triclinic CdHg3Zn2Te6 (space group P1, #1)
functional: DFT-PBEsol
heat of formation: -0.3 eV/atom

trigonal Sr3Zn6As2PSb3 (space group P31m, #157)
functional: DFT-PBEsol
heat of formation: -0.5 eV/atom

BiSb3Se4Te2 (space group Pm), sheet, 1 layer
functional: PBE+D3(BJ)
heat of formation: -0.1 eV/atom

monoclinic Co2Au2In3Al3 (space group Pm, #6)
functional: DFT-PBE
heat of formation: -0.2 eV/atom

trigonal Ga2TeSe (space group P3m1, #156), two-dimensional (2D) nanosheet, 1-layer slab
functional: revPBE+D3(BJ)
remark: doubtful: it includes the strain energy of another functional's geometry
heat of formation: -0.3 eV/atom

trigonal TaNbC (space group P3m1, #156)
functional: DFT-PBEsol
heat of formation: -0.6 eV/atom

rhombohedral Cd2GeSiO6 (space group R3, #146)
functional: MACE-MPA-0 (machine-learned potential)
heat of formation: -1.9 eV/atom

monoclinic Zn6GaAl3O12 (space group Cm, #8)
functional: DFT (LDA)
remark: doubtful: it includes the strain energy of another functional's geometry
heat of formation: -2.3 eV/atom

orthorhombic Cu4In3Sn (space group Pmm2, #25)
functional: DFT-PBE
heat of formation: 0.0 eV/atom

hexagonal HfS2 (space group P63mc, #186), two-dimensional (2D) nanosheet, 1-layer slab
functional: PBE+D3(BJ)
heat of formation: -1.6 eV/atom

Hf4AgZnAlGa5 (space group P-1)
functional: DFT-PBEsol
heat of formation: -0.4 eV/atom

monoclinic MoReSe4 (space group Cm, #8)
functional: DFT-r2SCAN
remark: doubtful: it includes the strain energy of another functional's geometry
heat of formation: -0.4 eV/atom